{"formula": "AlICl6", "sg": "P21", "xc": "r2SCAN+rVV10 shifted to the HSE06 gap", "index of refraction for b-polarized light (589 nm)": 1.85, "refractive index (589 nm, 44° from c)": 1.99, "real part of the refractive index at 589 nm with the electric field 36° off the a axis": 2.14}
{"formula": "Sr3Pd6PtB2", "sg": "#166", "xc": "r2SCAN meta-GGA", "reflectivity for light of wavelength 450 nm [%]": 49, "reflectivity for light of wavelength 550 nm [%]": 51, "reflectivity for light of wavelength 633 nm [%]": 54, "reflectivity for light of wavelength 650 nm [%]": 54}
{"formula": "Na2GeBr4", "sg": "#55", "xc": "HSE06 hybrid DFT", "calculated band gap E_g [eV]": 3.44}
{"formula": "K2SnCl2F4", "sg": "#139", "xc": "r2SCAN meta-GGA", "calculated minimum direct band gap [eV]": 5.30, "calculated band-gap energy (incl. SOC) [eV]": 5.17}
{"formula": "KHg2FeCl8", "sg": "#2", "xc": "r2SCAN+U+rVV10", "splitting between the top valence band and the next same-spin band [eV]": 0.01}
{"formula": "palladium trichloride (PdCl3)", "sg": "#15", "xc": "r2SCAN meta-GGA", "electron effective mass [m_e]": 0.97}
{"formula": "Ba4AuN", "sg": "#63", "xc": "r2SCAN meta-GGA", "44 component of the elastic stiffness tensor in Voigt notation [GPa]": 8.5, "55 component of the elastic stiffness tensor in Voigt notation [GPa]": 8.8, "66 component of the elastic stiffness tensor in Voigt notation [GPa]": 4.9}
{"formula": "TiCoNiCu", "sg": "Pmmm", "xc": "r2SCAN meta-GGA", "formation enthalpy [eV/atom]": -0.22}
{"formula": "AgBi2PtO6", "sg": "#146", "xc": "r2SCAN meta-GGA", "real part of the dielectric constant at a wavelength of 633 nm": 6.9, "ε″(633 nm)": 4.0}
{"formula": "Gd5AgS8", "sg": "#82", "xc": "r2SCAN meta-GGA", "calculated minimum direct band gap [eV]": 2.06}
{"formula": "Sc3TiNi4", "sg": "#123", "xc": "r2SCAN meta-GGA", "average atomic basin volume of scandium from Bader analysis [Å³]": 10.9, "average atomic basin volume of titanium from Bader analysis [Å³]": 10.1, "average atomic basin volume of nickel from Bader analysis [Å³]": 19.4}
{"formula": "rutile ferrous fluoride", "xc": "r2SCAN+U shifted to the HSE06 gap", "direct absorption edge (α = 1 μm⁻¹) [eV]": 4.92, "calculated absorption onset relative to the band gap [eV]": 1.30, "direct absorption edge (α = 10 μm⁻¹) [eV]": 6.09, "589 nm absorption coefficient due to k-conserving transitions [per μm]": 0.00, "ideal PCE at 0.5 μm absorber thickness (direct transitions only) [%]": 0.0}
{"formula": "ordered KZnAs0.5P0.5", "sg": "#187", "xc": "r2SCAN+rVV10", "minimum Zn–As interatomic distance [Å]": 2.38, "minimum Zn–P interatomic distance [Å]": 2.38, "minimum K–Zn interatomic distance [Å]": 3.44}
{"formula": "Y2ScCu", "sg": "#99", "xc": "r2SCAN meta-GGA", "ω_p [eV]": 2.91, "RMS Fermi velocity [×10⁵ m/s]": 3.03, "bulk resistivity × electron mean free path [×10⁻¹⁶ Ω m²]": 18.7, "smallest principal plasma frequency [eV]": 1.84, "largest principal plasma frequency [eV]": 3.32, "ρ × λ (best axis) [×10⁻¹⁶ Ω m²]": 14.7}
{"formula": "CoRuF6", "sg": "P1", "xc": "r2SCAN+U", "shear modulus [GPa]": 30.6, "E [GPa]": 79.6, "lateral contraction ratio ν": 0.30, "volumetric mass density [g/cc]": 4.72, "hydrostatic bulk modulus [GPa]": 65.5, "universal elastic anisotropy index": 0.72}
{"formula": "Ca8Au2Bi", "sg": "#12", "xc": "r2SCAN meta-GGA", "ε_2 at 3 eV excluding the intraband (Drude) term": 5.8, "ε_2 at 5 eV excluding the intraband (Drude) term": 3.5}